DFT-PBE predicts that zinc-blende ZnS [F-43m] has a ΔH<sub>f</sub> of -0.8 eV/atom. In experiments on it, the formation enthalpy is -205 kJ/mol, or -1.06 eV/atom (zincblende, 298 K).
RPBE predicts that Cd2SSe [R-3m] (remark: doubtful: it includes the strain energy of another functional's geometry) has a ΔH<sub>f</sub> of -0.5 eV/atom.